First-principles data

compound & symmetry & system & method & remark & substitution energy [eV] \\
\hline
CaPtAl$_{4}$ & P2$_{1}$/m, no. 11 & point defect Zn$_{Al}$ (4-fold site), 1 in every 16 substituted & PET-OMat-S (machine-learned potential) & - & 0.53 \\
NbIrZn & P$\bar{6}$2m, no. 189 & point defect Mg$_{Zn}$, 1 in every 9 substituted & LDA & doubtful: it includes the strain energy of another functional's geometry & 0.46 \\
rutile GeO$_{2}$ & - & point defect Co$_{Ge}$, 1 in every 8 substituted & PBEsol & - & 2.72 \\
Ca$_{6}$IrAg$_{5}$ & C2/m, no. 12 & point defect Pd$_{Ag}$ (next to 8 Ca), 1 in every 15 substituted & PBEsol & - & -0.69 \\
Rb$_{3}$SbF$_{6}$ & R3, no. 146 & point defect Zn$_{Sb}$, 1 in every 4 substituted & PBEsol & - & 0.97 \\
Mg$_{3}$Cd$_{3}$Se$_{2}$Te$_{4}$ & P3m1, no. 156 & point defect In$_{Cd}$ (site 1 of 3), 1 in every 9 substituted & PET-OMat-S (machine-learned potential) & - & 0.73 \\
K$_{2}$CdO$_{2}$ & Pbcn, no. 60 & point defect Sr$_{K}$, 1 in every 16 substituted & r2SCAN & - & -1.23 \\
Cu$_{2}$CdGeS$_{3}$Te & Cm, no. 8 & point defect Pb$_{Cu}$, 1 in every 8 substituted & vdW-DF3-opt2 & doubtful: it includes the strain energy of another functional's geometry & 0.84 \\
SrPdP & I4$_{1}$md, no. 109 & point defect Cl$_{P}$, 1 in every 10 substituted & SevenNet-0 (machine-learned potential) & - & -0.49 \\
IrPtSi4 & Fddd & Ga substituting for Si, 1 in 16 & BEEF-vdW & doubtful: it includes the strain energy of another functional's geometry & 0.02 \\
Au4InSn2 & Pbam & Mg substituting for In, 1 in 4 & PBEsol & - & -0.42 \\
YCu$_{4}$Al$_{2}$ & I4/mmm, no. 139 & point defect Au$_{Cu}$, 1 in every 16 substituted & SevenNet-0 (machine-learned potential) & - & -0.49 \\